Simulation summary

| Formula | Space group | Case | Functional | Calculated energy gap [eV] |
|---|---|---|---|---|
| CdZn2S2Se | P3m1 | -2.4% biaxial strain in the (0001) plane | mBJ | 2.0 |